otherwise adsorbate-free Si(001)-(2×1), reaction SiH2Cl* → SiHCl* + H* (decomposition of an adsorbed fragment; the group's H moves to a surface Si atom that is three or more bonds from its site, and its Si atom bonds to a surface Si atom that is two bonds from its site) at the two atoms of one dimer (Si-SiH2Cl and Si-Cl), surface supercell of 2.36 nm² by r2SCAN+rVV10 (remark: a bare dimer is flat rather than buckled in some state) -> d(H-Si) of the new bond, product 1.49 Å, Si-Si internuclear distance across the new bond in the optimized product structure 2.42 Å
2H-aluminium nitride, C–O complex (C_{N}–O_{N}), energetically preferred configuration in each charge state by hybrid DFT (HSE06) (remark: not checked against measurements) -> ΔE^f (q = +1, EF = Ev, hydrostatic, ΔV/V0 = -1.5%) 59 meV, ΔE^f (q = +1, EF = Ev, hydrostatic, ΔV/V0 = +1.5%) -59 meV, strain-induced shift in formation energy under +2% in-plane biaxial strain on (001), q = +1, EF = E_VBM -61 meV, formation energy at -1% strain under [100] uniaxial stress relative to the unstrained crystal, charge state +1, energetically most favourable orientation, Fermi level at the valence band maximum -2 meV, formation energy at +1% strain under [100] uniaxial stress relative to the unstrained crystal, charge state +1, energetically most favourable orientation, Fermi level at the valence band maximum -14 meV
gas-phase ion-pair formation e⁻ + SnMe3(vinyl) → SnMe2(vinyl)⁺ + CH3⁻ + e⁻ by PBE0-D3(BJ)//ωB97X-D3(BJ) (remark: not checked against measurements) -> thermodynamic threshold (T = 0 K) 9.18 eV
the reaction Ti(NH)Cl4* → TiCl4* + NH* on N/Ti-terminated TiN(100) by rev-vdW-DF2 (remark: this method puts whole depositions too far uphill) -> ΔE_rxn (species adsorbed separately) 0.31 eV
monoclinic gallium sesquioxide, Sn–vacancy complex (Sn_{Ga}–Vac_{Ga}), energetically preferred configuration in each charge state by hybrid DFT (HSE06) (remark: the supercell may bias an open shell's anisotropy; its two charges lie on unlike sites or axes; not checked against measurements) -> thermodynamic transition level ε(0/-2) relative to the valence band maximum at a hydrostatic volumetric strain of -1.5% 1.793 eV, thermodynamic transition level ε(0/-2) relative to the valence band maximum at a hydrostatic volumetric strain of +1.5% 1.707 eV, CTL (0/-2) referenced to the valence band edge, -2% in-plane biaxial strain on (001) 1.770 eV, CTL (0/-2) referenced to the valence band edge, +2% in-plane biaxial strain on (001) 1.559 eV, defect level E(0/-2) − Ev, uniaxially stressed along [100] to -1% strain 1.776 eV, defect level E(0/-2) − Ev, uniaxially stressed along [100] to +1% strain 1.715 eV
monoclinic ZrO2 (P21/c), Mg on Zr's site, charge -2 by hybrid DFT (HSE06) -> minimum principal value of the onsite force-constant tensor Φii of the magnesium atom 6.1 eV/Å², middle eigenvalue of the on-site force-constant matrix of Mg 7.2 eV/Å², largest eigenvalue of the on-site force-constant matrix of Mg 9.0 eV/Å²
aqueous equilibrium [MoO3(OH)]⁻ + C2H5NO2 ⇌ [MoO3(C2H4NO2)(H2O)]⁻, ligand, in any protonation state: glycinate by PBE0-D3(BJ)/SMD//B3LYP-D4 with 12 explicit outer waters (remark: not checked against measurements, and ωB97M-V/SMD's mean absolute error on binding constants is 1.8 log units) -> base-10 logarithm of the equilibrium constant at 25 °C -2.6
bare (0001) face of low quartz (SiO2) terminated by siloxane groups, reaction BCl3 → BCl2* + Cl* (dissociative adsorption), simulation cell of area 1.44 nm² by r2SCAN+rVV10 (remark: charges from the smooth valence density) -> Bader charge on the reacting Si atom in the transition state 3.15 e, Bader charge on the reacting O atom in the transition state -1.63 e, Bader charge on the reacting B atom in the transition state 2.19 e, Bader charge on the reacting Cl atom in the transition state -0.71 e
MoP (P-6m2), free-standing 0.76 nm diameter [0001] nanowire, 10 atoms per repeat, as Mo5P5 by DFT (r2SCAN) (remark: this method missed its lab check on elements' work functions; magnetic here, unlike the bulk, perhaps spuriously) -> work function Φ 4.28 eV
hexagonal zirconium boride (P6/mmm, hexagonal), solute W atoms, chemical-potential range limited by precipitation of the pure elements or by vacancies forming spontaneously, without other compounds as competing phases by DFT (r2SCAN) (remark: this method missed its lab check; may not be converged with the cell's size; this route is in doubt) -> Zr-rich equilibrium activation enthalpy of diffusion via V_Zr, with its most stable site as the zero of energy 11.25 eV, B-rich equilibrium activation enthalpy of diffusion via V_Zr, with its most stable site as the zero of energy 8.05 eV
HfO2 (polar orthorhombic, No. 29) doped with Y and Ta on 12.5% and 12.5% of the cation sites respectively, zero stress, single Hf24Y4Ta4O64 SQS, homogeneous polarization switching via the tetragonal phase by DFT (PBEsol) (remark: not checked against measurements) -> energy barrier to polarisation reversal, ΔEb 55.6 meV per formula unit, energy of the switched state referenced to the as-built state, dopants staying on the same sites -2.1 meV per formula unit, Ps along c (ΔP/2) 53.5 μC/cm²
gaseous MgCl(NEt2), name: chloro(diethylamido)magnesium by r2SCAN-D4//ωB97X-D3(BJ) (remark: not checked against measurements) -> vertical ionisation energy (VIE) 7.46 eV, adiabatic ionization energy (AIE) 7.21 eV, adiabatic electron affinity 0.67 eV, VDE of the anion 1.62 eV